DFT results

At the r2SCAN level, C3H6CrN2O6 (P21/m) (-2.25% biaxial strain in the (001) plane, other dimensions held) (remark: doubtful) shows a harmonic mean of the directional hole effective masses of 4.622 m₀.